Calculations on the aqueous cleavage of the Si-O bond of Si(OSiH3)2(OH)-OSiH3 (a cluster model of SiO2) by water (helped by NH4⁺) (3 further explicit waters, etchant at 1 mol/L, associative path) with LC-ωPBE-D3(BJ)/SMD//B3LYP-D4 (remark: this method missed its lab check; the change with temperature is unreliable) yield a log10 of the per-bond transition state theory rate in s⁻¹ at 80 °C in 1 M etchant of -2.1.